Calculated properties

Calculations on chlorine incorporated on the carbon sublattice (Cl_C) in 4H-silicon carbide (4H polytype, C(h) site, q = -1, no phonon-carrier scattering, defect concentration 1×10²⁰ cm⁻³, T = 300 K, RTA) with HSE06 (partly with r²SCAN force constants) + T-matrix and Boltzmann transport (remark: the same calculation in r2SCAN missed its lab check on dopants that give free carriers; the defect's scattering is probably a little low; from a small supercell, whose images affect the defect strongly) yield a phonon frequency (below which 50% of the heat is carried) of 2.6 THz and a phonon mean free path (below which 50% of the heat is carried) of 1900 nm. With PBEsol (partly with r²SCAN force constants) + T-matrix and Boltzmann transport, we obtain for vanadium incorporated on the indium sublattice in rhombohedral indium gallium zinc oxide (ZnInGaO₄) (No. 160) (relaxation time approximation at 300 K, ordered configuration, +1 charge state, spin moment 1 μB, defect density 1e20 cm⁻³, carrier scattering excluded) (remark: the same calculation in r2SCAN missed its lab check on dopants that give free carriers; the defect's scattering is probably a little low; leaves out scattering by the defect's spin or reorientation; the change in the bonds probably reaches beyond the atoms calculated; the real, disordered material conducts heat much less well; sensitive to a small gap between the defect's levels) a phonon frequency (below which 50% of the heat is carried) of 1.4 THz and a phonon mean free path (below which 50% of the heat is carried) of 210 nm. With PBEsol (partly with r²SCAN force constants) + T-matrix and Boltzmann transport, we obtain for manganese at a substitutional site (Mn_Ge) in germanium (Ge) (neutral defect with 3 unpaired electrons, concentration 1 × 10²⁰ cm⁻³, T = 300 K, RTA) (remark: the same calculation in r2SCAN missed its lab check; leaves out scattering by the defect's spin or reorientation; from a small supercell, whose images affect the defect strongly; the host's gap nearly or wholly closes in this functional) a phonon frequency (below which 50% of the heat is carried) of 0.95 THz and a phonon mean free path (below which 50% of the heat is carried) of 270 nm. With r²SCAN + T-matrix and Boltzmann transport, we obtain for the iron interstitial (Feᵢ) in zinc selenide (ZnSe) (charge state +1, 3 unpaired electrons, free-carrier scattering neglected, defect concentration 1 × 10²⁰ cm⁻³, T = 300 K, RTA) (remark: this method missed its lab check on dopants that give free carriers; the defect's scattering is probably a little low; leaves out scattering by the defect's spin or reorientation) a phonon frequency (below which 50% of the heat is carried) of 1.3 THz and a phonon mean free path (below which 50% of the heat is carried) of 110 nm. With PBEsol (partly with r²SCAN force constants) + T-matrix and Boltzmann transport, we obtain for Cr on Sn's site in rutile SnO2 (P42/mnm) (neutral, 2 unpaired electrons, 1e20 defects/cm³, 300 K, relaxation-time approximation) (remark: the same calculation in r2SCAN missed its lab check; leaves out scattering by the defect's spin or reorientation; sensitive to a small gap between the defect's levels) a phonon frequency (below which 50% of the heat is carried) of 2.7 THz and a phonon mean free path (below which 50% of the heat is carried) of 63 nm. With HSE06 (partly with r²SCAN force constants) + T-matrix and Boltzmann transport, we obtain for copper incorporated on the gallium sublattice (Cu_Ga) in alpha-gallium(III) oxide (No. 167) (neutral defect with 2 unpaired electrons, concentration 1 × 10²⁰ cm⁻³, T = 300 K, RTA) (remark: the same calculation in r2SCAN missed its lab check; leaves out scattering by the defect's spin or reorientation) a phonon frequency (below which 50% of the heat is carried) of 2.6 THz and a phonon mean free path (below which 50% of the heat is carried) of 60 nm.